Si (Fd-3m) with C on 0.781% of the Si sites (3.9×10²⁰ cm⁻³), periodic array of neutral dopants, at the undoped r2SCAN lattice
functional: r2SCAN meta-GGA
remark: not checked against measurements
calculated bandgap shift caused solely by the dopants' lattice strain: -0.016 eV

Pb-doped Si (Fd-3m, 3.12 at.% substitutional Pb, 1.5×10²¹ cm⁻³), periodic arrangement of neutral dopant atoms, cell size and shape as in the undoped r2SCAN bulk
functional: r2SCAN meta-GGA
remark: not checked against measurements
calculated bandgap shift caused solely by the dopants' lattice strain: 0.039 eV

Te-doped Ge (Fd-3m, 3.12 at.% substitutional Te, 1.4×10²¹ cm⁻³), periodic arrangement of neutral dopant atoms, cell size and shape as in the undoped r2SCAN bulk
functional: r2SCAN meta-GGA
remark: not checked against measurements; rough, as the carriers share unlike valleys
calculated bandgap shift caused solely by the dopants' lattice strain: -0.097 eV

heavily doped GaAs (F-43m) with 3.7% substitution of As by O ([O] = 8.1×10²⁰ cm⁻³), periodic arrangement of neutral dopant atoms, cell size and shape as in the undoped r2SCAN bulk
functional: r2SCAN meta-GGA
remark: not checked against measurements
calculated bandgap shift caused solely by the dopants' lattice strain: 0.127 eV

Ge (Fd-3m) with Si on 0.781% of the Ge sites (3.4×10²⁰ cm⁻³), periodic array of neutral dopants, at the undoped r2SCAN lattice
functional: r2SCAN meta-GGA
remark: not checked against measurements
calculated bandgap shift caused solely by the dopants' lattice strain: 0.004 eV

B-doped Si (Fd-3m, 2.3×10²⁰ cm⁻³, 0.463 at.% substitutional B), periodic arrangement of neutral dopant atoms, cell size and shape as in the undoped r2SCAN bulk
functional: r2SCAN meta-GGA
remark: not checked against measurements
calculated bandgap shift caused solely by the dopants' lattice strain: -0.007 eV

heavily doped GaAs (F-43m) with 1.56% substitution of As by Ge ([Ge] = 3.4×10²⁰ cm⁻³), periodic arrangement of neutral dopant atoms, cell size and shape as in the undoped r2SCAN bulk
functional: r2SCAN meta-GGA
remark: not checked against measurements
calculated bandgap shift caused solely by the dopants' lattice strain: -0.002 eV

Si (Fd-3m) with Ga on 0.781% of the Si sites (3.9×10²⁰ cm⁻³), periodic array of neutral dopants, at the undoped r2SCAN lattice
functional: r2SCAN meta-GGA
remark: not checked against measurements
calculated bandgap shift caused solely by the dopants' lattice strain: 0.002 eV

F-43m phase of GaAs with B-for-Ga substitution at 6.25% of the Ga positions (doping level 1.4×10²¹ cm⁻³), periodic arrangement of neutral dopant atoms, cell size and shape as in the undoped r2SCAN bulk
functional: r2SCAN meta-GGA
remark: not checked against measurements
calculated bandgap shift caused solely by the dopants' lattice strain: 0.231 eV

heavily doped GaAs (F-43m) with 3.7% substitution of Ga by Cd ([Cd] = 8.1×10²⁰ cm⁻³), periodic arrangement of neutral dopant atoms, cell size and shape as in the undoped r2SCAN bulk
functional: r2SCAN meta-GGA
remark: not checked against measurements
calculated bandgap shift caused solely by the dopants' lattice strain: -0.061 eV

Pb-doped Si (Fd-3m, 7.7×10²⁰ cm⁻³, 1.56 at.% substitutional Pb), periodic arrangement of neutral dopant atoms, cell size and shape as in the undoped r2SCAN bulk
functional: r2SCAN meta-GGA
remark: not checked against measurements
calculated bandgap shift caused solely by the dopants' lattice strain: 0.019 eV